Ga4P3N in Cm, #8 by GGA-PBE → shortest distance from Ga to its first shell of neighbours 2.043 Å, longest distance from Ga to its first shell of neighbours 2.430 Å
NiAs-type NiTe in P63/mmc by LAK (remark: doubtful: it includes the strain energy of another functional's geometry) → formation energy -0.02 eV/atom [experimental value: formation enthalpy -37.6 kJ/mol (NiAs type, 298 K)]
AlGaN2 in P3m1, #156, ε_biax = +3% in the (0001) plane, all other strains zero by HSE06@PBE → computed smallest direct gap 3.675 eV
Ag7InO4 in C2/m, #12 by revPBE (remark: doubtful: it includes the strain energy of another functional's geometry) → formation energy -0.11 eV/atom
Co2FeMn in P4mm, #99, -0.5% uniaxial deformation along [100] by GGA-PBEsol (remark: doubtful) → density of states within about 0.2 eV of the Fermi level 1.502 states/eV per atom, mean Fermi velocity 2.611 10⁵ m/s, spin polarisation near the Fermi level -16.57 %, largest spin moment on one atom 1.483 μB, energy relative to the unstrained cell 0.122 meV/atom, uniaxial stress, positive in tension -1.683 GPa
Ir2WTi in P4/mmm, #123 by GGA-PBE → computed band gap 0.00 eV
α-B in R-3m, +3% uniaxial strain along [1-100] by GGA-PBEsol → energy relative to the unstrained cell 8.306 meV/atom, uniaxial stress, positive in tension 12.30 GPa
AlCo2CuO4 in C2/m, #12 by PET-OMAD-S (machine-learned potential) → shear modulus (Hill average) 79.95 GPa, Young's modulus (Hill average) 210.2 GPa, Poisson's ratio (Hill average) 0.314, longitudinal speed of sound in a polycrystal 7.148 km/s, transverse speed of sound in a polycrystal 3.720 km/s, elastic Debye temperature 579.4 K
AlGa2Sb3 in I-4m2, #119 by PET-OMAD-S+D3(BJ) (machine-learned potential) → volume 27.7 Å³/atom
SnGeSe2 in Pmc2_1, #26 by PBE+rVV10L (remark: doubtful: it includes the strain energy of another functional's geometry) → formation energy -0.35 eV/atom
NiHfSi2 in P4/mmm, #123 by WC (remark: without LO-TO splitting) → highest zone-center phonon 361 cm-1
PdPtRb4F12 in R-3m, #166 by PW91 → volume 18.8 Å³/atom
NiFe in Fmmm, +2% uniaxial strain along [100], other dimensions held by EAM (force field) → energy relative to the unstrained cell 3.354 meV/atom, uniaxial stress, positive in tension 4.613 GPa
GeSi3O8 in P3, #143, +1.6% uniaxial deformation along [0001] by MACE-MPA-0 (machine-learned potential) → energy relative to the unstrained cell 2.549 meV/atom, uniaxial stress, positive in tension 3.078 GPa
Ga6AlP3As4 in R3m, +3% uniaxial strain along [11-20], other dimensions held by PET-OMat-S (machine-learned potential) → energy relative to the unstrained cell 7.775 meV/atom, uniaxial stress, positive in tension 3.591 GPa
TiSi2O6 in C2, #5, in the unit cell of Si2GeO6 by GGA-PBE (remark: doubtful) → computed band gap 4.36 eV